First-principles data

Task: estimate the PBE result for SiSn (F-43m).
Answer: ΔE relative to Cm 23.52 meV atom⁻¹